| crystal | space group | case | functional | remark | result |
|---|---|---|---|---|---|
| triclinic CuS6ScTi2 | P1 | - | PET-MAD corrected by r²SCAN, by classical dynamics | - | Arrhenius barrier E_act for Cu diffusion in the ideal crystal, by MD with a DFT-corrected force field 0.16 eV; log₁₀ D*_Cu (600 K, perfect crystal, value or upper limit) -4.94 log₁₀ of cm²/s; log σ_ion (or upper bound) for Cu in the ideal lattice from DFT-corrected MLIP MD at T = 600 K -0.53 S/cm |
| trigonal Cu2HfS3 | P31c | element: Cu, temperature: 600, vacancies: 0 | PET-MAD corrected by r²SCAN, by classical dynamics | from a line fitted to a curved Arrhenius plot | Arrhenius barrier E_act for Cu diffusion in the ideal crystal, by MD with a DFT-corrected force field 0.72 eV |
| triclinic Cu29Se16 | P-1 | - | PET-MAD corrected by r²SCAN, by classical dynamics | from a line fitted to a curved Arrhenius plot | Arrhenius barrier E_act for Cu diffusion in the ideal crystal, by MD with a DFT-corrected force field 0.34 eV |
| monoclinic Cu5NaS3 | C2/c | - | PET-MAD corrected by r²SCAN, by classical dynamics | - | Arrhenius barrier E_act for Cu diffusion in the ideal crystal, by MD with a DFT-corrected force field 0.19 eV; log₁₀ D*_Cu (600 K, perfect crystal, value or upper limit) -5.26 log₁₀ of cm²/s |
| triclinic Cu11Se6 | P-1 | element: Cu, temperature: 600, vacancies: 0 | PET-MAD corrected by r²SCAN, by classical dynamics | from a line fitted to a curved Arrhenius plot | Arrhenius barrier E_act for Cu diffusion in the ideal crystal, by MD with a DFT-corrected force field 0.31 eV |
| tetragonal cuprous selenide | P42_12 | element: Cu, temperature: 600, vacancies: 0 | PET-MAD corrected by r²SCAN, by classical dynamics | - | Arrhenius barrier E_act for Cu diffusion in the ideal crystal, by MD with a DFT-corrected force field 0.24 eV |
| Cu16Se3S5 | P1 | - | PET-MAD corrected by r²SCAN, by classical dynamics | - | Arrhenius barrier E_act for Cu diffusion in the ideal crystal, by MD with a DFT-corrected force field 0.18 eV; log₁₀ D*_Cu (600 K, perfect crystal, value or upper limit) -4.99 log₁₀ of cm²/s; log σ_ion (or upper bound) for Cu in the ideal lattice from DFT-corrected MLIP MD at T = 600 K 0.32 S/cm |